We ran HSE06 ΔSCF on r²SCAN+rVV10 geometries on a C atom (bonded to 2 H, C and Al; C-C 1.54 Å, C-Al 1.97 Å) of intact adsorbed AlEt2Cl on α-cristobalite SiO2(101) surface with 4.9 single silanol groups per nm² (adsorption density 0.61 nm⁻²) (remark: not checked against measurements) and found that its core-level C 1s binding-energy shift (relative to C bonded to 2 H, C and Al in gaseous AlEt2Cl) is -0.84 eV. We ran RPBE ΔSCF on r²SCAN+rVV10 geometries on a C atom (in a molecule with no bond to the surface; bonded to 2 H, C and Si) of intact adsorbed Si(nPr)Cl3 on pristine copper (111) substrate (adsorption density 1.14 nm⁻²) (remark: not checked against measurements; at best metastable, as a reacted form is lower) and found that its core-level C 1s binding-energy shift (relative to C bonded to 2 H, C and Si in gaseous Si(nPr)Cl3, after adding the adsorbate-free surface's work function) is -1.33 eV. We ran r²SCAN ΔSCF on r²SCAN+rVV10 geometries on a C atom (bonded to 3 H and C; one of 2 alike) of intact adsorbed acetone on bare monoclinic ZrO2(-111) (coverage 0.75 per nm²) (remark: not checked against measurements; a bond of the surface opens) and found that its core-level C 1s binding-energy shift relative to C bonded to 3 H and C in gaseous acetone is -1.69 eV, its initial-state part of the C 1s shift (relative to C bonded to 3 H and C in gaseous acetone) is -0.35 eV and its final-state (screening) part of the C 1s shift (relative to C bonded to 3 H and C in gaseous acetone) is -1.34 eV. When a C atom (bonded to H and 2 C, and to 2 Ta of the surface) of intact adsorbed hexafluoroacetylacetone (enol) on bare Ta(110) (coverage 0.81 per nm²) is calculated with RPBE ΔSCF on r²SCAN+rVV10 geometries (remark: not checked against measurements), the core-level C 1s binding-energy shift (relative to C bonded to H and 2 C in gaseous Hhfac, after adding the adsorbate-free surface's work function) is -2.45 eV. When a C atom (in C2H5; bonded to 3 H and C) of reacted GaEt3 (split into C4H10Ga (on As) and C2H5 (on Ga)) on clean GaAs(110) slab (adsorption density 0.74 nm⁻²) is calculated with r²SCAN ΔSCF on r²SCAN+rVV10 geometries (remark: not checked against measurements; other products may be lower), the C 1s binding energy shift relative to C bonded to 3 H and C in gas-phase GaEt3 is -1.03 eV, the initial-state part of the C 1s shift (relative to C bonded to 3 H and C in gaseous GaEt3) is 0.50 eV and the screening contribution to the C 1s CLS vs. C bonded to 3 H and C in gas-phase triethylgallium is -1.53 eV. When a C atom (bonded to 2 O and C) of intact adsorbed acetic acid on clean anatase TiO2(101) (adsorption density 0.86 nm⁻²) is calculated with PBEsol ΔSCF on r²SCAN+rVV10 geometries (remark: not checked against measurements; less sure, as electrons probably drifted into a level that the hole pulls down), the C 1s XPS chemical shift referenced to the C atom bonded to C and 2 O in the free AcOH molecule is -0.48 eV. When a C atom (bonded to H and 2 C) of intact adsorbed acetylacetone (enol) on bare zinc-blende ZnS(110) (adsorption density 0.82 nm⁻²) is calculated with PBEsol ΔSCF on r²SCAN+rVV10 geometries (remark: not checked against measurements; less sure, as electrons probably drifted into a level that the hole pulls down), the C 1s CLS vs. gaseous acetylacetone (C site bonded to H and 2 C) is 0.32 eV. When a C atom (in C8H10O2Ru; bonded to 2 H, C and Ru; one of 2 alike) of the adsorbed product of the step Ru(dmbd)(CO)3 → Ru(dmbd)(CO)2* + CO (dmbd = 2,3-dimethylbutadiene) on hydroxylated monoclinic HfO2 (-111) facet with 2.3 terminal OH and 2.3 μ-OH groups per nm² (adsorption density 0.76 nm⁻²) is calculated with HSE06 ΔSCF on r²SCAN+rVV10 geometries (remark: not checked against measurements; the product may have lower forms), the core-level C 1s binding-energy shift (relative to C bonded to 2 H, C and Ru in gaseous Ru(dmbd)(CO)3) is -1.19 eV. We ran PBEsol ΔSCF on r²SCAN geometries on a defect pair of a carbon self-interstitial and a scandium substitutional on silicon in 4H-SiC (4H polytype, charge -1, on the Si site with 4 C at 1.88 to 1.89 Å and the C site with 4 Si at 1.89 Å, atom: C with 3 Si at 1.80 to 1.81 Å and 1 Sc at 2.14 Å, 2.1 Å from the defect) (remark: such values missed their lab check) and found that its C 1s core-level shift relative to the same site in the perfect crystal is -1.69 eV and its ΔEB(C 1s) relative to the perfect-crystal C site average is -1.71 eV. When a C atom (in a molecule with no bond to the surface; bonded to 3 H and N; one of 2 alike) of intact adsorbed HNMe2 on Si(100)-(2×1), with one OH and one H on each dimer, and every OH on the same side of the row (coverage 0.85 per nm²) is calculated with HSE06 ΔSCF on r²SCAN+rVV10 geometries (remark: not checked against measurements; the surface is metastable, as it has a lower form), the ΔEB(C 1s) vs. C bonded to 3 H and N in gas-phase HNMe2 is -0.96 eV. We ran PBEsol ΔSCF on r²SCAN+rVV10 geometries on a C atom (bonded to 2 H, C and S) of intact adsorbed EtSH on bare alpha-Al2O3 (1-102) (adsorption density 0.82 nm⁻²) (remark: not checked against measurements; at best metastable, as a reacted form is lower) and found that its C 1s XPS binding-energy shift relative to C bonded to 2 H, C and S in gas-phase C2H5SH is -0.25 eV. We ran r²SCAN ΔSCF on a defect pair of nitrogen on a lattice site and aluminum on a lattice site in cubic diamond (C) (charge -2, atom: C with 3 C at 1.51 to 1.52 Å and 1 Al at 1.87 Å, 1.9 Å from the defect) (remark: such values missed their lab check; one k-point can split like atoms by about 0.3 eV) and found that its ΔBE(C 1s) vs. defect-free bulk is -3.83 eV, its C 1s initial-state CLS vs. defect-free bulk is -3.94 eV and its core-hole screening component of the carbon 1s XPS chemical shift vs. the defect-free crystal is 0.11 eV. When a C atom (in C6H18N3Zr; bonded to 3 H and N; C-N 1.47 Å) of the adsorbed product of the step Zr(NMe2)4 → Zr(NMe2)3* + NMe2* on clean Ge(100)-p(2×2) with buckled dimers (adsorption density 0.78 nm⁻²) is calculated with r²SCAN ΔSCF on r²SCAN+rVV10 geometries (remark: not checked against measurements; the product may have lower forms), the shift in C 1s binding energy from C bonded to 3 H and N in gas-phase Zr(NMe2)4 (mean over 8 atoms) is 0.05 eV, the initial-state part of the C 1s shift (relative to C bonded to 3 H and N in gaseous Zr(NMe2)4, a mean over 8 such atoms) is 1.99 eV and the final-state (screening) part of the C 1s shift relative to C bonded to 3 H and N in gaseous Zr(NMe2)4, a mean over 8 such atoms is -1.94 eV. We ran RPBE ΔSCF on r²SCAN+rVV10 geometries on a C atom (bonded to H and 2 C, and to Ru of the surface; one of 3 alike) of intact adsorbed aniline on pristine ruthenium (0001) substrate (adsorption density 0.99 nm⁻²) (remark: not checked against measurements) and found that its core-level C 1s binding-energy shift (relative to C bonded to H and 2 C in gaseous aniline, a mean over 3 such atoms, after adding the adsorbate-free surface's work function) is -0.30 eV. When a C atom (bonded to 3 H and Al) of intact adsorbed AlMe2(OiPr) on pristine tungsten (110) substrate (adsorption density 0.88 nm⁻²) is calculated with RPBE ΔSCF on r²SCAN+rVV10 geometries (remark: not checked against measurements; at best metastable, as a reacted form is lower), the C 1s core-level shift vs. C bonded to 3 H and Al in gaseous AlMe2(OiPr) (adsorbate-free surface work function added) is -1.39 eV. We ran PBEsol ΔSCF on r²SCAN+rVV10 geometries on a C atom (in C2H5Ga; bonded to 2 H, C and Ga) of reacted GaEt3 (split into C2H5Ga (on Pt) and 2 × C2H5 (on Pt)) on bare Pt(111) (coverage 0.94 per nm²) (remark: not checked against measurements; other products may be lower) and found that its core-level C 1s binding-energy shift (relative to C bonded to 2 H, C and Ga in gaseous GaEt3, after adding the adsorbate-free surface's work function) is 0.03 eV.